Simulation summary

Task: estimate the r2SCAN+D3(BJ)-ATM result for the (11-20) surface of NaLiTa2S4 [P-3m1] (8.3 Å film).
Answer: ionisation energy 3.76 eV

Q: What does optB88-vdW give for a (11-20) film of BaNiF6 (about 11 Å thick)?
A: The ionisation energy is 8.31 eV.

Q: What does hybrid DFT (HSE06) give for a neutral bromine vacancy defect (VBr) in a sheet of LuH2Br (32-atom supercell)?
A: The ionisation energy is 4.37 eV.

Q: What does DFT (PBEsol) give for the (100) surface of BiCaLi [Pnma, no. 62] (d_slab = 15.4 Å)?
A: The ionisation energy is 3.38 eV.

Task: estimate the N12-SX result for the (100) surface of Li2KF3 [I4/mmm, no. 139] (d_slab = 7.5 Å).
Answer: ionisation energy 8.55 eV

Q: What does HISS give for the (110) surface of MgAgAs-type PtLuSb (d_slab = 11.4 Å)?
A: The ionisation energy is 3.84 eV.

Q: What does vdW-DF2 give for the (11-20) surface of CuSrAs [P-6m2, no. 187] (d_slab = 8.3 Å)?
A: The ionisation energy is 3.70 eV.

Q: What does DFT (r2SCAN) give for the (010) surface of ordered In0.8Ga0.2As0.6Sb0.4 [Cm, no. 8] (d_slab = 8.7 Å)?
A: The ionisation energy is 4.97 eV.

Q: What does rMS-RPBEl give for the (11-20) surface of Sn2Ge3Se2Te3 [R3m] (4.2 Å film)?
A: The ionisation energy is 4.77 eV.

Task: estimate the DFT (r2SCAN) result for the (100) surface of VRb2Cl3F [Immm, no. 71] (d_slab = 6.3 Å) (remark: not the ground state).
Answer: ionisation energy 2.68 eV

Q: What does PBEsol+D3(BJ) give for a two-dimensional structure of ε-InSe (thickness of 3 layers)?
A: The ionisation energy is 5.52 eV.

Q: What does hybrid DFT (HSE06) give for the (100) surface of Hg3BeS4 [I-42m, no. 121] (d_slab = 8.4 Å)?
A: The ionisation energy is 6.87 eV.

Q: What does HISS give for the (010) surface of Sn2Si5C [Cm, no. 8] (d_slab = 3.9 Å) (remark: doubtful: this k-mesh is coarse for a metal)?
A: The ionisation energy is 5.12 eV.

Task: estimate the rSCAN result for a two-dimensional structure of MgGe2I6 [C2/m, no. 12] (1 layer thick).
Answer: ionisation energy 6.02 eV

Q: What does DFT (PBEsol) give for the (110) surface of CoLiNa2H6 [Fm-3m, no. 225] (d_slab = 9.9 Å)?
A: The ionisation energy is 4.29 eV.

Q: What does HSE12 give for a two-dimensional structure of ThOI2 [R3m, no. 160] (thickness of 4 layers)?
A: The ionisation energy is 6.54 eV.

Task: estimate the HSE12s result for the (11-20) surface of ZnIn4P4S [R3m] (6.2 Å film).
Answer: ionisation energy 5.69 eV

Task: estimate the MS0 result for the (110) surface of HgYCsSe3 [Cmcm, no. 63] (d_slab = 12.2 Å).
Answer: ionisation energy 5.23 eV

Q: What does DFT (r2SCAN) give for the (010) surface of MgBaSi [Pnma, no. 62] (d_slab = 9.5 Å)?
A: The ionisation energy is 2.92 eV.

Q: What does DFT-LDA give for the (100) surface of HfSnGe2O8 [Imm2] (9.8 Å film)?
A: The ionisation energy is 7.43 eV.

Task: estimate the vdW-DF2 result for the (100) surface of InCrO3 [Pnma] (10.7 Å film) (remark: not the ground state).
Answer: ionisation energy 5.22 eV

Task: estimate the DFT-LDA result for the (001) surface of ScSe2 [C2/m, no. 12] (d_slab = 15.7 Å).
Answer: ionisation energy 5.26 eV

Task: estimate the r2SCAN+D3(BJ) result for a two-dimensional structure of MoSTe [Pmmn, no. 59] (thickness of 2 layers).
Answer: ionisation energy 5.15 eV

Task: estimate the DFT-LDA result for a two-dimensional structure of MgCaSbI [R-3m, no. 166] (thickness of 2 layers).
Answer: ionisation energy 5.38 eV